DFT results

| compound | symmetry | theory | remark | bulk modulus B_0 [GPa] | lab value |
|---|---|---|---|---|---|
| wurtzite SiGe | P63mc | PET-OMat-S (machine-learned potential) | - | 72 | - |
| ordered Ta0.25Nb0.75O2 | Pmmm | MACE-MPA-0 (machine-learned potential) | - | 229 | - |
| ordered W0.75Mo0.25S2 | P-6m2 | GFN1-xTB (tight binding) | doubtful: it relaxed to a cell whose proportions differ from the given one's by over 8% | 61 | - |
| rocksalt lead(II) selenide | Fm-3m | CHGNet 0.3.0 (machine-learned potential) | - | 34 | bulk modulus 54.1 GPa (298 K) |
| CoBe | Pm-3m | MACE-MPA-0 (machine-learned potential) | - | 170 | - |
| Co | Fm-3m | PBE | - | 215 | bulk modulus 187 GPa (fcc) |
| In2Ca2O5 | Pmm2 | r2SCAN | - | 96 | - |
| CoNi | Pm-3m | r2SCAN+rVV10 | doubtful: the cell is unstable against strain in DFT | 188 | - |
| NaCl-type potassium bromide | - | r2SCAN | - | 16 | bulk modulus 14.64 GPa (295 K, isothermal) |
| silicon carbide (SiC) | P3m1 | non-SCC DFTB (tight binding) | - | 197 | SiC (β, F-43m): bulk modulus 220 GPa |
| TiMo3Se8 | P-6m2 | rVV10 | - | 48 | - |
| 2H-gallium antimonide | - | PBE | - | 46 | GaSb (F-43m): bulk modulus 56.4 GPa (single crystal, 298 K, from single-crystal elastic constants) |
| magnesium germanium nitride (MgGeN2) | P3m1 | PBE | - | 128 | - |
| cubic cesium lead trichloride | - | PBE | - | 22 | bulk modulus 20.5 GPa (cubic perovskite, 323 K, adiabatic, from single-crystal constants, pulse ultrasonic elastic constants) |
| NaGe2 | P-3m1 | WC | - | 32 | - |
| PbSn2Si | P-4m2 | PW91 | - | 39 | - |